Calculated properties

[HSE06] Pt2Mg2Ca [I4/mmm] (remark: without LO-TO splitting): highest zone-center phonon frequency = 320 cm⁻¹
[PBEsol] Cs3CuF6 [P-1], at 2 GPa (remark: without LO-TO splitting): highest zone-center phonon frequency = 485 cm⁻¹
[EAM (force field)] AgAu5 [Cmmm], uniaxially strained by -1% along [010] (remark: without LO-TO splitting): highest zone-center phonon frequency = 143 cm⁻¹
[PBEsol] Sn2Ag2Ba [I4/mmm] (remark: without LO-TO splitting): highest zone-center phonon frequency = 157 cm⁻¹